DFT results

compound	symmetry	functional	result
orthorhombic Ta₃SiC	No. 63	MACE-MPA-0 (machine-learned potential)	volume per atom 14.2 Å³/atom
tetragonal SrAgTeBr	No. 129	PBEsol+D3(BJ)	ΔE_f -1.41 eV atom⁻¹